Simulation summary

Compound	Theory	Remark	Result
monolayer WS2 on Ru(10-11)	r2SCAN+rVV10 with HSE06 band edges	this method failed a lab check: a barrier's change between two contacts, against spectra	φ_Bn 0.855 eV; φ_Bp 1.212 eV
GaAs1−xSbx (x = 0.5625)/In0.4375Ga0.5625As0.375Sb0.625 on InAs(001)	HSE06 + spin-orbit coupling	-	CBO (In0.4375Ga0.5625As0.375Sb0.625 relative to GaAs0.4375Sb0.5625) -0.050 eV; VBO (GaAs0.4375Sb0.5625 relative to In0.4375Ga0.5625As0.375Sb0.625) 0.048 eV; calculated bandgap of GaAs0.4375Sb0.5625 0.287 eV; calculated bandgap of In0.4375Ga0.5625As0.375Sb0.625 0.286 eV